Computed values

Formula, Space group, System, Method, Remark, E_form [eV]
CaZnO2, P3m1, "neutral Zn-on-Ca antisite (site 1 of 3), 36-atom cell, from the pure elements", PET-OMat-S (machine-learned potential), -, 2.6
ordered Ga0.5Al0.5As, "P3m1, no. 156", "neutral Ga on the As site (site 6 of 8), 48-atom cell, from the pure elements", DFT-PBEsol, -, 2.3
Al2AsPO8, "I-4, no. 82", "neutral O self-interstitial, 24-atom cell, from the pure elements", MACE-MPA-0 (machine-learned potential), -, 1.7
CaMgZn4As4, P-1, "neutral As-on-Zn antisite (4-fold site), 30-atom cell, from the pure elements", DFT-PBEsol, -, 2.0
ordered AsSbSe0.5Te2.5, "Cm, no. 8", "neutral As self-interstitial, 30-atom cell, from the pure elements", PBE+D3, doubtful: it includes the strain energy of another functional's geometry, 1.1
B4AlNSb4, "Cm, no. 8", "neutral Al on the B site (site 3 of 4), 30-atom cell, from the pure elements", DFT (LDA), doubtful: it includes the strain energy of another functional's geometry, 0.8
CuGaSSe, "Cc, no. 9", "neutral S vacancy defect, under +0.75% of biaxial strain in the (001) plane ({001} on the underlying tetragonal axes), 32-atom cell, from the pure elements", SevenNet-l3i5 (machine-learned potential), -, 2.5
Zr3Si3N8, "R3, no. 146", "neutral F at an interstitial site, 28-atom cell, from the pure elements", SevenNet-l3i5 (machine-learned potential), -, -2.0
Ga4Se3S, P3m1, "neutral H interstitial, under +2% of biaxial strain in the (0001) plane, 32-atom cell, from the pure elements", PBE+D3(BJ), -, 1.4
cobalt blue (CoAl2O4), -, "neutral Al on the Co site, 56-atom cell, from the pure elements", WC, doubtful: it includes the strain energy of another functional's geometry, -3.9
Na3BN2, "P21/c, no. 14", "neutral B vacancy defect, 24-atom cell, from the pure elements", DFT-PBE, -, 4.6
ordered WS1.5Se0.5, "R3m, no. 160", "neutral W vacancy defect (next to 6 S), 24-atom cell, from the pure elements", r2SCAN+D3(BJ), -, 6.5
Li2AgAl, F-43m, "neutral Ag-on-Li antisite (next to 4 Al and 4 Li), 32-atom cell, from the pure elements", DFT (r2SCAN), doubtful, 0.1
ordered HfS1.5Se0.5, "P3m1, no. 156", "neutral Hf self-interstitial, 24-atom cell, from the pure elements", PBE+D3(BJ), doubtful, -1.6
MoN, "P63/mmc, no. 194", "neutral Mo vacancy defect (site 2 of 2), 32-atom cell, Mo-rich", PET-OMat-S (machine-learned potential), -, 0.0
ordered W0.5Mo0.5S1.5Te0.5, "P3m1, no. 156", "neutral Te vacancy defect, 24-atom cell, from the pure elements", PET-OMAD-S (machine-learned potential), doubtful: it includes the strain energy of another functional's geometry, 1.7